m-HfO₂, S substituting for O paired with C substituting for O, lowest formation energy configuration for each q; HSE (remark: its two charges lie on unlike sites or axes; not checked against measurements); charge-state transition level (0/2−) referenced to the VBM: 3.84 eV; pressure dependence of the (0/-2) level above E_V, d(E_T − E_V)/dP: 16 meV/GPa; pressure coefficient of E_C − ε(0/-2): -15 meV/GPa
AlH(CH₃)₂ on Al/Ni-terminated NiAl(110) with 7.5 preadsorbed CH₃ per nm², supercell area of 0.94 nm²; optB88-vdW//rev-vdW-DF2 (remark: the same calculation in rev-vdW-DF2 missed its lab check on clean surfaces; the layer rearranges into a lower form than its reference; an adsorbed state may be short-lived); E_ads (negative if bound): -1.00 eV; adsorption energy relative to that on the clean surface (positive = destabilized): 0.73 eV
cubic diamond (C), substitutional Hg, charge +1, spin 3/2, about Td symmetry, nucleus: C with 4 C at 1.52 to 1.54 Å, 3.66 Å from the atom with the most spin, mean of 12 alike; PBEsol on HSE06 geometries; carbon-13 contact hyperfine coupling: 2.07 MHz; anisotropic ¹³C HFC A_aniso (A∥ = A_iso + 2A_aniso): 0.60 MHz; N↑ − N↓ in the atom's Voronoi cell: 0.011 electrons
the reaction Ru(C2H5)Cp(CO)2* → Ru(C2H5)Cp(CO)* + CO* on Ru(10-15) precovered with 11.8 H per nm², 1.69 nm² cell; rev-vdW-DF2 (remark: the saddle has no imaginary mode on a rigid slab); d_TS(Ru-C), breaking bond: 2.44 Å; Bader charge on the adsorbate in the transition state (net): -0.51 e; ZPVE correction to the forward barrier height: -0.02 eV
wurtzite AlN [No. 186], native N interstitial paired with Ge substituting for Al, charge -1, spin 1/2, about Cs symmetry, nucleus: N with 4 Al at 1.87 to 1.90 Å, 3.24 Å from the atom with the most spin; PBEsol on HSE06 geometries (remark: this charge is never the stable one); a_iso(¹⁴N): 9.32 MHz; ¹⁴N anisotropic hyperfine constant b (A∥ = a + 2b): 1.00 MHz; C_Q(¹⁴N): -0.14 MHz; N↑ − N↓ in the atom's Voronoi cell: 0.027 electrons
a-In–Ga–Zn–O with cation ratio In:Ga:Zn = 1:1:2, O atom (bonded to 2 In and 1 Zn; 3.43 Å from the defect) at an O vacancy (charge 0; the missing O was bonded to 2 In and 2 Zn; nearest metals Zn at 1.6 Å, In at 1.9 Å, In at 2.4 Å, Zn at 2.6 Å and Ga at 3.3 Å); HSE06 on r2SCAN geometries (remark: such values missed their lab check; a learned potential made the glass); NQCC C_Q for ¹⁷O: 4.25 MHz
hydroxylated anatase TiO₂(001) slab with 4.7 terminally bound OH per nm² of surface, surface Ti atom (bonded to 6 O; 1.5 Å below the adsorbate-free surface's top heavy atom) beside intact adsorbed Si(nPr)Cl3, adsorbate coverage of 0.78 per nm²; r2SCAN ΔSCF on r2SCAN+rVV10 geometries (remark: its lab check passed, but had no case like this; the real surface's full reconstruction is left out; less sure for a transition metal in a compound); Ti 2p3/2 BE shift from the substrate line (initial-state part only): -0.41 eV
a-In–Ga–Zn–O with cation ratio In:Ga:Zn = 4:1:1, H atom (neighbours Zn at 1.73 Å (which has 4 O), Ga at 1.74 Å (4 O); nearest O at 2.52 and 2.57 Å) at an O vacancy with one H 3.6 Å away (charge -1; as H on metal; the missing O was bonded to 2 In, 1 Ga and 1 Zn; the metals nearest to the vacant site are Zn at 1.8 Å, In at 1.8 Å, Zn at 2.5 Å, In at 2.7 Å and In at 3.5 Å); r²SCAN (remark: such values missed their lab check, which had only other elements; a learned potential made the glass; it may ionize in a larger cell; metals trap two of the electrons, and in HSE06 such forms are almost never as stable as charge +1); ²H quadrupolar coupling constant (C_Q): 0.051 MHz; electric field gradient asymmetry parameter: 0.32
amorphous form of Ga₂O₃, Ga atom (neighbours O at 1.84, 1.85, 1.90 and 1.92 Å; nearest metal Ga at 2.95 Å; 1.72 Å from the defect) at an O vacancy (charge +2; the missing O was bonded to 3 Ga; nearest metals Ga at 1.7 Å, Ga at 2.1 Å, Ga at 2.8 Å, Ga at 3.1 Å and Ga at 3.6 Å); r²SCAN (remark: such values missed their lab check; a learned potential made the glass; includes a lasting rearrangement of the glass); ⁷¹Ga quadrupolar coupling constant C_Q: 17.5 MHz; electric field gradient asymmetry parameter: 0.71
In diffusion in bulk bcc Mo; r²SCAN (remark: this method missed its lab check); migration energy of the In–vacancy pair on Mo sites: 1.62 eV
MgZn₃Se₄ [No. 215], Ta substituting for Zn, ordered alloy; HSE; photoluminescence linewidth at 300 K for recombination of a conduction-band electron with the defect in charge state +2: 0.31 eV
CH3CH(CH)N adsorbed on Co/Si-terminated CoSi2(110); r2SCAN+rVV10//rev-vdW-DF2 (remark: the same calculation in rev-vdW-DF2 missed its lab check); formation energy (gas-phase references: CH₄, NH₃, H₂): 2.24 eV
amorphous InZnO_x (In/Zn = 1/3), Zn atom (bonded to 5 O; 2.46 Å from the defect) at interstitial H (charge -1; as a hydroxyl; nearest metals Zn at 2.3 Å, Zn at 2.4 Å, Zn at 2.5 Å, Zn at 2.5 Å and Zn at 2.5 Å); r²SCAN (remark: such values missed their lab check; a learned potential made the glass; it may ionize in a larger cell; metals trap two of the electrons, and in HSE06 such forms are almost never as stable as charge +1); C_Q (e²qQ/h) of ⁶⁷Zn: 13.1 MHz; electric field gradient asymmetry parameter: 0.15
initially bare GaAs(110), after adsorbing 2.2 HCl per nm², removal of one surface atom as GaCl3(g), 1.35 nm² cell; rev-vdW-DF2//r2SCAN+rVV10 (remark: not checked against measurements; an upper bound); E_removal (easiest site found, any ligands from the surface): 2.84 eV
wurtzite GaN [No. 186], Mn substituting for Ga paired with Ge substituting for Ga, charge 0, spin 5/2, about C1 symmetry, nucleus: Ga with 4 N at 1.90 to 1.96 Å, 3.18 Å from the atom with the most spin; HSE (remark: the isotropic part lacks core polarization); ⁶⁹Ga isotropic hyperfine coupling: 8.94 MHz; Ga-69 dipolar hyperfine constant A_dip (A∥ = A_iso + 2A_dip): 0.59 MHz
Ti3SiC2 [P63/mmc], Sn on Si's site; optB86b-vdW on r2SCAN geometries (remark: not checked against measurements); solution energy of Sn relative to bulk Sn and bulk Si: 0.53 eV